Computed values

[PBE] Br4HgZn, ultrathin sheet, strained +3.6% along both in-plane axes: lowest Γ-point phonon frequency excluding acoustic modes (imaginary reported as negative) = -154.6 cm^-1
[PBEsol] Sc2InAlN4 (space group R-3m), -1% uniaxial strain along [0001]: lowest Γ-point phonon frequency excluding acoustic modes (imaginary reported as negative) = 122.6 cm^-1, ε∞ (isotropic average) = 8.494, isotropically averaged refractive index n(λ → ∞) = 2.914, optical birefringence (extraordinary minus ordinary) = -0.056
[PBE+D3(BJ)] AlGaSb2 (space group P-4m2): lowest Γ-point phonon frequency excluding acoustic modes (imaginary reported as negative) = 54.77 cm^-1
[SevenNet-l3i5 (machine-learned potential)] KNaCo4Se4 (space group C2/m): lowest Γ-point phonon frequency excluding acoustic modes (imaginary reported as negative) = 11.89 cm^-1
[LDA] lead titanium oxide (space group P4mm): lowest Γ-point phonon frequency excluding acoustic modes (imaginary reported as negative) = 73.37 cm^-1, ε∞ (isotropic average) = 7.619, isotropically averaged refractive index n(λ → ∞) = 2.760; vs observed: electronic permittivity 6.25, refractive index 2.75 (tetragonal, at 589 nm)
[PBEsol] CuIr (space group P-6m2), (0001) in-plane biaxial strain of +0.75%: lowest Γ-point phonon frequency excluding acoustic modes (imaginary reported as negative) = 108.8 cm^-1
[PBE] tantalum(IV) sulfide, ultrathin sheet, strained +2% along both in-plane axes: lowest Γ-point phonon frequency excluding acoustic modes (imaginary reported as negative) = 201.8 cm^-1
[MACE-MPA-0 (machine-learned potential)] theta-tantalum mononitride (space group P-6m2), (0001) in-plane biaxial strain of -2%: lowest Γ-point phonon frequency excluding acoustic modes (imaginary reported as negative) = 431.7 cm^-1
[MACE-MPA-0 (machine-learned potential)] O6PbSr2Zr (space group P4/mmm): lowest Γ-point phonon frequency excluding acoustic modes (imaginary reported as negative) = -92.96 cm^-1
[PBE] MgPb2TeO6 (space group Fm-3m), +1% biaxial strain in the (001) plane, other dimensions held: lowest Γ-point phonon frequency excluding acoustic modes (imaginary reported as negative) = -116.6 cm^-1
[PET-OMAD-S (machine-learned potential)] lithium selenogallate (space group R3m): lowest Γ-point phonon frequency excluding acoustic modes (imaginary reported as negative) = 52.70 cm^-1
[MACE-MPA-0 (machine-learned potential)] AlLuO6Sc2 (space group P-6m2): lowest Γ-point phonon frequency excluding acoustic modes (imaginary reported as negative) = -108.6 cm^-1
[PET-OMAD-S (machine-learned potential)] CuH3K (space group I4/mcm), (001)-plane biaxial strain: +3%, cell clamped out of plane: lowest Γ-point phonon frequency excluding acoustic modes (imaginary reported as negative) = 92.47 cm^-1
[PBE] Mg3O4Zn (space group Cmmm): lowest Γ-point phonon frequency excluding acoustic modes (imaginary reported as negative) = 151.7 cm^-1, ε∞ (isotropic average) = 3.607
[MACE-MPA-0 (machine-learned potential)] Ge3Si (space group P3m1), (0001) in-plane biaxial strain of -1.2%: lowest Γ-point phonon frequency excluding acoustic modes (imaginary reported as negative) = 60.56 cm^-1
[PBE+D3(BJ)] gamma-InSe (space group R3m): lowest Γ-point phonon frequency excluding acoustic modes (imaginary reported as negative) = 38.42 cm^-1